Computed values

Task: estimate the DFT-PBEsol result for ordered Ga0.75In0.25N in Amm2.
Answer: average volume per atom 12 Å³ per atom

Task: estimate the r2SCAN+D3(BJ) result for ordered CdS0.25Se0.25Te0.5 in Pm (at 1 GPa).
Answer: average volume per atom 30 Å³ per atom

Q: What does DFT-PBEsol give for intermetallic Y5Ni2Bi in I4/mcm?
A: The average volume per atom is 24 Å³ per atom.

Q: What does PET-MAD-S 1.6+D3(BJ) (machine-learned potential) give for Rb4SrSe2F2 in P4/mmm?
A: The formation enthalpy is -1.8 eV/atom.